Calculated properties

With B2GP-PLYP-D3(BJ)//ωB97X-D3(BJ), we obtain for gaseous Fe(C2Me2)(CO)4 (name: (2-butyne)tetracarbonyliron) (remark: not checked against measurements; spin-contaminated) a vertical detachment energy (VDE) of the anion as a loosely bound fragment complex of 2.49 eV.
With RPBE, we obtain for an isolated Ta adatom on Ir(111) under 3% biaxial compressive strain (remark: not checked against measurements) a hopping diffusion barrier E$_{hop}$ along the lowest-barrier direction of 0.477 eV.